Task: estimate the DFT-r2SCAN result for orthorhombic Rb-Ba-Bi compound RbBaBi in Pnma, no. 62 (element: Ba).
Answer: lowest frequency by r2SCAN among the optical phonons at the zone's centre and the waves that double the cell 18 cm⁻¹

Task: estimate the DFT-r2SCAN result for cubic CdZn3S4 (cadmium zinc sulfide) in P-43m, no. 215.
Answer: volume 20.9 Å³/atom

Task: estimate the DFT-PBEsol result for tetragonal Y-Au-Sn compound Y2Au2Sn in P42/mnm, no. 136.
Answer: mean linear thermal expansion at 300 K in the full quasi-harmonic approximation by PBEsol 16.5 10⁻⁶/K, share of the other modes' expansion at 300 K that stiffening modes cancel, by PBEsol 0.0 % and mismatch with 21 × 10⁻⁶/K of the mean linear thermal expansion at 300 K by PBEsol 6.2 10⁻⁶/K

Task: estimate the r²SCAN+D4, averaged at 300 K result for CdI2-type GeI2 in P-3m1, no. 164.
Answer: mean hole mass 1.13 mₑ